First-principles data

With transition-state theory on r2SCAN+rVV10, we obtain for the reaction O-H* + Hf(NMe2)4 → O-Hf(NMe2)3* + HNMe2 (Hf(NMe2)4 = tetrakis(dimethylamido)hafnium) at a full inhibitor layer of trimethoxy(phenyl)silane (bound by SiPh(OMe)3 + H* → SiC8H11O2* + CH4O; 2.5 per nm²), less one molecule per cell, on a-HfO2 with a surface OH coverage of 6.7 per nm² (cell footprint 1.19 nm², gas pressure set to 10 Pa) (remark: not checked against measurements; a higher saddle may lie on the way; a surface atom is drawn up, over an unknown barrier; an unconfirmed saddle; one patch of a glass that a learned potential made; the reference layer relaxed to a lower form; with estimated vibrations) an Arrhenius activation energy of the surface reaction starting from the adsorbed state at 250 °C of 0.94 eV, a log10 of the pre-exponential factor for the reaction from the adsorbed state in s⁻¹ at 250 °C of 10.3, a base-10 logarithm of the unimolecular rate constant from the adsorbed state in s⁻¹ at 250 °C of 1.2, a base-10 logarithm of the reverse rate coefficient in s⁻¹ at 250 °C of 7.8 and a log10 of the reaction probability per surface collision at 250 °C of -9.6.
Calculations on a surface Ir atom (bonded to 9 Ir, and to Mo of the adsorbate; level with the adsorbate-free surface's top heavy atom) beside intact adsorbed MoCl5 on bare Ir(111) slab (areal coverage of 0.98 per square nanometer) with PBEsol ΔSCF on r2SCAN+rVV10 geometries (remark: its lab check passed, but had no case like this; may be in another magnetic state) yield a BE(Ir 4f7/2) relative to the Fermi edge with single-line experimental calibration of 60.51 eV and an E_B(Ir 4f7/2) − E_B(substrate Ir 4f7/2) of -0.30 eV.
With ωB97X-D3(BJ), we obtain for the TiI4 + HCOOH → Ti(HCOO)I3 + HI TS (protolysis, gas phase) (singlet-state reaction) a breaking Ti–I bond length of 2.97 Å, a breaking-bond Ti-I MBO of 0.48, a breaking H–O bond length of 1.59 Å, a breaking-bond H-O MBO of 0.15, a Ti-O distance (forming bond) of 1.85 Å and a Ti–O Mayer bond order (forming bond) of 0.75.
Calculations on wurtzite GaN co-doped with Sr (16.7% of cation sites) and Ge (16.7% of cation sites) (σ = 0, single SQS configuration, Ga32Sr8Ge8N48) with PBEsol (remark: not checked against measurements; linear only in small fields; linear only in small strains; functionals disagree widely) yield a squared thickness-mode coupling factor k_t² of 0.1 %.
With a collision-limit estimate on r2SCAN-D4//PBE0-D3(BJ), we obtain for the gas-phase reaction PdMe2(tmeda) → PdMe2 + tmeda (tmeda: tetramethylethylenediamine) (remark: not checked against measurements) an upper bound on log10(k∞/s⁻¹) at 200 °C of 1.1, an upper bound on log10(k∞/s⁻¹) at 300 °C of 4.3 and an upper bound on log10(k∞/s⁻¹) at 400 °C of 6.6.
Calculations on a C atom (bonded to H, N and C; one of 2 alike) of intact adsorbed pyridine on pristine α-Al2O3(0001) (areal coverage of 0.73 per square nanometer) with HSE06 ΔSCF on r2SCAN+rVV10 geometries (remark: less sure, as electrons probably drifted into a level that the hole pulls down) yield a C 1s core ionization energy (relative to the vacuum level of the surface with no adsorbate, calibrated using one experimental peak) of 292.05 eV.
Calculations on the gas-phase reaction SeH(SH) → Se + H2S with transition-state theory on r2SCAN-D4//PBE0-D3(BJ) (remark: not checked against measurements; the saddle lies below the separated products; the products need a change of spin) yield a log10 of the high-pressure-limit rate constant in s⁻¹ at 200 °C of -4.2, a log10 of the high-pressure-limit rate constant in s⁻¹ at 300 °C of -1.0 and a log10 of the high-pressure-limit rate constant in s⁻¹ at 400 °C of 1.1.
With ωB97M-V//ωB97X-D3(BJ), we obtain for the gas-phase dissociation Si(OH)2(OMe)⁺ → Si(OH)2⁺ + OCH3 (remark: not checked against measurements) a D(0 K) of 5.39 eV.